HCHO/Mo(111) by r²SCAN+rVV10//rev-vdW-DF2 (remark: the same calculation in rev-vdW-DF2 missed its lab check on binding energies) => harmonic free energy of adsorption at 10 Pa and 200 °C -1.19 eV, harmonic free energy of adsorption at 10 Pa and 300 °C -0.93 eV, harmonic free energy of adsorption at 10 Pa and 400 °C -0.68 eV
SiCl3CH3 adsorbed on Ni/Si-terminated NiSi(111) by optB88-vdW//rev-vdW-DF2 (remark: the same calculation in rev-vdW-DF2 missed its lab check on binding energies) => harmonic free energy of adsorption at 10 Pa and 200 °C 0.65 eV, harmonic free energy of adsorption at 10 Pa and 300 °C 0.89 eV, harmonic free energy of adsorption at 10 Pa and 400 °C 1.12 eV
H$_2$/Rh(111) by rev-vdW-DF2 (remark: this method missed its lab check on binding energies) => harmonic free energy of adsorption at 10 Pa and 200 °C 0.44 eV, harmonic free energy of adsorption at 10 Pa and 300 °C 0.62 eV, harmonic free energy of adsorption at 10 Pa and 400 °C 0.81 eV
CH$_3$NCCH$_2$/Ru(10$\bar{1}$1) by rev-vdW-DF2 (remark: this method missed its lab check on binding energies) => harmonic free energy of adsorption at 10 Pa and 200 °C -2.04 eV, harmonic free energy of adsorption at 10 Pa and 300 °C -1.74 eV, harmonic free energy of adsorption at 10 Pa and 400 °C -1.45 eV
CH$_2$NH/MoSi$_2$(110) (tetragonal phase, Mo/Si-terminated) by RPBE//rev-vdW-DF2 (remark: the same calculation in rev-vdW-DF2 missed its lab check on binding energies) => harmonic free energy of adsorption at 10 Pa and 200 °C 0.12 eV, harmonic free energy of adsorption at 10 Pa and 300 °C 0.40 eV, harmonic free energy of adsorption at 10 Pa and 400 °C 0.68 eV
IrF$_3$/Ir(111) by RPBE//rev-vdW-DF2 (remark: the same calculation in rev-vdW-DF2 missed its lab check on binding energies) => harmonic free energy of adsorption at 10 Pa and 200 °C -1.54 eV, harmonic free energy of adsorption at 10 Pa and 300 °C -1.25 eV, harmonic free energy of adsorption at 10 Pa and 400 °C -0.96 eV
AlH$_2$(CH$_3$)(ads) on Al$_3$Ta(110) with Al termination by optB88-vdW//rev-vdW-DF2 (remark: the same calculation in rev-vdW-DF2 missed its lab check on binding energies) => harmonic free energy of adsorption at 10 Pa and 200 °C -0.77 eV, harmonic free energy of adsorption at 10 Pa and 300 °C -0.50 eV, harmonic free energy of adsorption at 10 Pa and 400 °C -0.23 eV
SiBrCl$_3$ adsorbed on the Si-terminated TiSi(210) surface (b < c < a) by optB88-vdW//rev-vdW-DF2 (remark: the same calculation in rev-vdW-DF2 missed its lab check on binding energies) => harmonic free energy of adsorption at 10 Pa and 200 °C 0.50 eV, harmonic free energy of adsorption at 10 Pa and 300 °C 0.75 eV, harmonic free energy of adsorption at 10 Pa and 400 °C 0.99 eV
AlI$_3$ on the mixed aluminum/cobalt-terminated CoAl (110) surface by rev-vdW-DF2 (remark: this method missed its lab check on binding energies; an adsorbate has partly split) => harmonic free energy of adsorption at 10 Pa and 200 °C -2.17 eV, harmonic free energy of adsorption at 10 Pa and 300 °C -1.90 eV, harmonic free energy of adsorption at 10 Pa and 400 °C -1.63 eV
SiCl3OC(CH3)(CHC(CH3)(O)) adsorbed on Si-terminated IrSi(011) (axes b < a < c) by r²SCAN+rVV10//rev-vdW-DF2 (remark: the same calculation in rev-vdW-DF2 missed its lab check on binding energies; a lower, chelated state may have been missed) => harmonic free energy of adsorption at 10 Pa and 200 °C -1.03 eV, harmonic free energy of adsorption at 10 Pa and 300 °C -0.72 eV, harmonic free energy of adsorption at 10 Pa and 400 °C -0.41 eV
atomic F adsorbed on Si-terminated C54-TiSi2(111) by rev-vdW-DF2 (remark: this method missed its lab check on binding energies) => harmonic free energy of adsorption at 10 Pa and 200 °C -4.02 eV, harmonic free energy of adsorption at 10 Pa and 300 °C -3.82 eV, harmonic free energy of adsorption at 10 Pa and 400 °C -3.62 eV
CH$_2$NH on Si-terminated MnP-type RhSi(011), axes b < a < c by optB88-vdW//rev-vdW-DF2 (remark: the same calculation in rev-vdW-DF2 missed its lab check on binding energies) => harmonic free energy of adsorption at 10 Pa and 200 °C -0.11 eV, harmonic free energy of adsorption at 10 Pa and 300 °C 0.17 eV, harmonic free energy of adsorption at 10 Pa and 400 °C 0.44 eV
SiF$_3$N(CH$_3$)$_2$(ads) on NbSi$_2$(10$\bar{1}$2) with Si termination by optB88-vdW//rev-vdW-DF2 (remark: the same calculation in rev-vdW-DF2 missed its lab check on binding energies) => harmonic free energy of adsorption at 10 Pa and 200 °C 0.67 eV, harmonic free energy of adsorption at 10 Pa and 300 °C 0.94 eV, harmonic free energy of adsorption at 10 Pa and 400 °C 1.20 eV
CH$_3$CH$_2$CH$_2$CH$_3$(ads) on CoSi$_2$(111) with Si termination by optB88-vdW//rev-vdW-DF2 (remark: the same calculation in rev-vdW-DF2 missed its lab check on binding energies) => harmonic free energy of adsorption at 10 Pa and 200 °C 0.67 eV, harmonic free energy of adsorption at 10 Pa and 300 °C 0.89 eV, harmonic free energy of adsorption at 10 Pa and 400 °C 1.12 eV
SiHCl3 adsorbed on Ni-terminated δ-Ni2Si(100) (axes b < a < c) by optB88-vdW//rev-vdW-DF2 (remark: the same calculation in rev-vdW-DF2 missed its lab check on binding energies; some starts fell apart, so it may be short-lived) => harmonic free energy of adsorption at 10 Pa and 200 °C -0.28 eV, harmonic free energy of adsorption at 10 Pa and 300 °C -0.03 eV, harmonic free energy of adsorption at 10 Pa and 400 °C 0.22 eV
HF adsorbed on Al/Ni-terminated NiAl(110) by optB88-vdW//rev-vdW-DF2 (remark: the same calculation in rev-vdW-DF2 missed its lab check on binding energies) => harmonic free energy of adsorption at 10 Pa and 200 °C 0.69 eV, harmonic free energy of adsorption at 10 Pa and 300 °C 0.88 eV, harmonic free energy of adsorption at 10 Pa and 400 °C 1.06 eV